DFT results

When a Be-site vacancy (VBe) in Be2 C1 in Fm-3m, No. 225 (growth conditions most conducive to defect formation) is calculated with r²SCAN with HSE06 band edges, the defect formation energy of the 0 charge state for E<sub>F</sub> at the valence band edge is 2.47 eV, the defect formation energy of the -1 charge state for E<sub>F</sub> at the valence band edge is 2.52 eV and the defect formation energy of the -2 charge state for E<sub>F</sub> at the valence band edge is 2.71 eV.

When a substitutional Sb impurity at the Sn site (SbSn) in stannite-type Ag<sub>2</sub>ZnSnS<sub>4</sub> (growth conditions most conducive to defect formation) is calculated with r²SCAN with HSE06 band edges, the defect formation energy of the +1 charge state for E<sub>F</sub> at the valence band edge is 0.10 eV, the defect formation energy of the 0 charge state for E<sub>F</sub> at the valence band edge is 0.89 eV and the defect formation energy of the -1 charge state for E<sub>F</sub> at the valence band edge is 2.10 eV.

We ran r²SCAN+rVV10 with HSE06 band edges on P on Si's site in Sr2GaSiP in P21/m (in the growth that favours it most) (remark: further charges may be stable) and found that its defect formation energy of the +1 charge state for E<sub>F</sub> at the valence band edge is 0.19 eV and its defect formation energy of the 0 charge state for E<sub>F</sub> at the valence band edge is 0.62 eV.

We ran r²SCAN+rVV10 with HSE06 band edges on a substitutional Y impurity at the Ca site (YCa) in Ag1 Ca1 La1 Te3 in P2<sub>1</sub>/m, No. 11 (growth conditions most conducive to defect formation) and found that its defect formation energy of the +1 charge state for E<sub>F</sub> at the valence band edge is -0.80 eV and its defect formation energy of the 0 charge state for E<sub>F</sub> at the valence band edge is 0.43 eV.

We ran r²SCAN+rVV10 with HSE06 band edges on F on Te's site in Cd3BeTe4 in I-42m (in the growth that favours it most) and found that its defect formation energy of the +1 charge state for E<sub>F</sub> at the valence band edge is 1.29 eV, its defect formation energy of the 0 charge state for E<sub>F</sub> at the valence band edge is 2.70 eV, its defect formation energy of the -1 charge state for E<sub>F</sub> at the valence band edge is 3.24 eV, its defect formation energy of the -2 charge state for E<sub>F</sub> at the valence band edge is 5.54 eV and its defect formation energy of the -3 charge state for E<sub>F</sub> at the valence band edge is 8.13 eV.

We ran r²SCAN with HSE06 band edges on N on S's site in Cu4CdZnSn2S8 in P-42m (site 4n at 0.26 0.26 0.63, in the growth that favours it most) and found that its defect formation energy of the 0 charge state for E<sub>F</sub> at the valence band edge is 3.26 eV and its defect formation energy of the -1 charge state for E<sub>F</sub> at the valence band edge is 3.32 eV.

When a substitutional Zr impurity at the La site (ZrLa) in Cu1 La1 O1 S1 in P4/nmm, No. 129 (growth conditions most conducive to defect formation) is calculated with r²SCAN with HSE06 band edges, the defect formation energy of the +1 charge state for E<sub>F</sub> at the valence band edge is -0.01 eV, the defect formation energy of the 0 charge state for E<sub>F</sub> at the valence band edge is 1.60 eV and the defect formation energy of the -1 charge state for E<sub>F</sub> at the valence band edge is 3.59 eV.

When F on O's site in brannerite-type ZnV2O6 in C2/m (site 4i at 0.35 0 0.89, in the growth that favours it most) is calculated with r²SCAN with HSE06 band edges, the defect formation energy of the +1 charge state for E<sub>F</sub> at the valence band edge is -2.07 eV and the defect formation energy of the 0 charge state for E<sub>F</sub> at the valence band edge is 0.30 eV.

We ran r²SCAN with HSE06 band edges on Zr on Tb's site in TbHo3S6 in P21/m (in the growth that favours it most) (remark: further charges may be stable) and found that its defect formation energy of the +1 charge state for E<sub>F</sub> at the valence band edge is -0.68 eV, its defect formation energy of the 0 charge state for E<sub>F</sub> at the valence band edge is 0.81 eV and its defect formation energy of the -1 charge state for E<sub>F</sub> at the valence band edge is 3.23 eV.

We ran r²SCAN with HSE06 band edges on a Na-site vacancy (VNa) in Lu1 Mo1 Na2 O8 P1 in Ibca, No. 73 (growth conditions most conducive to defect formation) and found that its defect formation energy of the +2 charge state for E<sub>F</sub> at the valence band edge is 0.49 eV, its defect formation energy of the 0 charge state for E<sub>F</sub> at the valence band edge is 2.04 eV and its defect formation energy of the -1 charge state for E<sub>F</sub> at the valence band edge is 3.45 eV.

When a Sb-site vacancy (VSb) in half-Heusler ScPdSb (growth conditions most conducive to defect formation) is calculated with r²SCAN with HSE06 band edges (remark: further charges may be stable), the defect formation energy of the +1 charge state for E<sub>F</sub> at the valence band edge is 2.92 eV, the defect formation energy of the 0 charge state for E<sub>F</sub> at the valence band edge is 3.02 eV and the defect formation energy of the -3 charge state for E<sub>F</sub> at the valence band edge is 4.62 eV.

When a substitutional Mg impurity at the In site (MgIn) in In2 Te3 in I4<sub>1</sub>md, No. 109 (growth conditions most conducive to defect formation) is calculated with r²SCAN+rVV10 with HSE06 band edges (remark: further charges may be stable), the defect formation energy of the +1 charge state for E<sub>F</sub> at the valence band edge is 1.43 eV, the defect formation energy of the 0 charge state for E<sub>F</sub> at the valence band edge is 1.08 eV and the defect formation energy of the -1 charge state for E<sub>F</sub> at the valence band edge is 1.40 eV.

When Ga on the Ca site (GaCa) in Ca3 Ga2 N4 in C2/c, No. 15 (Wyckoff position 4e (0, 0.1, 0.25), at the chemical potential limit most favorable to the defect) is calculated with r²SCAN with HSE06 band edges, the defect formation energy of the +1 charge state for E<sub>F</sub> at the valence band edge is 0.56 eV, the defect formation energy of the 0 charge state for E<sub>F</sub> at the valence band edge is 2.62 eV and the defect formation energy of the -1 charge state for E<sub>F</sub> at the valence band edge is 4.77 eV.

We ran r²SCAN with HSE06 band edges on a Li interstitial defect (Li<sub>i</sub>) in C1 Mg1 N2 in R-3m, No. 166 (growth conditions most conducive to defect formation) (remark: further charges may be stable) and found that its defect formation energy of the +1 charge state for E<sub>F</sub> at the valence band edge is -1.23 eV.

When a substitutional B impurity at the Si site (BSi) in C40 MoSi<sub>2</sub> (growth conditions most conducive to defect formation) is calculated with r²SCAN with HSE06 band edges, the defect formation energy of the 0 charge state for E<sub>F</sub> at the valence band edge is 1.29 eV and the defect formation energy of the -1 charge state for E<sub>F</sub> at the valence band edge is 1.29 eV.

When Mg on Cu's site in příbramite (CuSbSe2) in Pnma (in the growth that favours it most) is calculated with r²SCAN+rVV10 with HSE06 band edges, the defect formation energy of the +1 charge state for E<sub>F</sub> at the valence band edge is 0.13 eV and the defect formation energy of the 0 charge state for E<sub>F</sub> at the valence band edge is 1.33 eV.